r²SCAN+rVV10 gives a (010)-oriented surface of TaTe₃ (Cmcm, No. 63) a work function of 4.97 eV. r²SCAN predicts that Ni₃RhGe₄ (Pm, No. 6) has a shear modulus G of 71 GPa and an E of 186 GPa.